{"formula": "Mo₃Si film grown by thermal ALD from sequential MoOCl₄ and Si₃H₈ exposures, in that order, on Si-terminated Mo₃Si(110)", "case": "doses: 10 Pa for 2 s then 100 Pa for 10 s, with 5 s purges", "xc": "a mean-field microkinetic model on r²SCAN+rVV10//rev-vdW-DF2 (worse than guessing on published processes)", "remark": "this model missed its lab check; some by-products' volatility is assumed; saturation is unsure, as dense layers rebuild the surface; self-limited growth, off the film's composition; the amount may depend on the film's assumed reach", "net GPC (Mo, 400 °C) [atoms/nm²]": 0.77, "net GPC (Si, 400 °C) [atoms/nm²]": 1.5}
{"formula": "thermal ALD of MoSi₂ on Si-terminated tetragonal MoSi₂(112) using MoI₄ and then SiH₄", "case": "doses: 10 Pa for 2 s then 100 Pa for 10 s, with 5 s purges", "xc": "a mean-field microkinetic model on RPBE//rev-vdW-DF2 (worse than guessing on published processes)", "remark": "this model missed its lab check; growth from the precursor alone may be false; saturation is unsure, as dense layers rebuild the surface; no growth of MoSi2; that may be false, as this functional puts deposition too far uphill", "net GPC (Mo, 100 °C) [atoms/nm²]": 0.00, "net GPC (Si, 100 °C) [atoms/nm²]": 0.00}
{"formula": "Mo growth on Mo(110) by thermal ALD, half-cycle A: MoOCl₄, half-cycle B: H₂", "case": "doses: 10 Pa for 2 s then 100 Pa for 10 s, with 5 s purges", "xc": "a mean-field microkinetic model on rev-vdW-DF2 (worse than guessing on published processes)", "remark": "this model missed its lab check; saturation is unsure, as dense layers rebuild the surface; no growth of Mo, with solid MoCl2 favoured; that may be false, as this functional puts deposition too far uphill; not yet steady", "net GPC (Mo, 100 °C) [atoms/nm²]": 0.00}